Simulation summary

According to DFT-r2SCAN, Ni$_{2}$HfSi (Pmma, orthorhombic) has a V/N of 13.4 A^3/atom.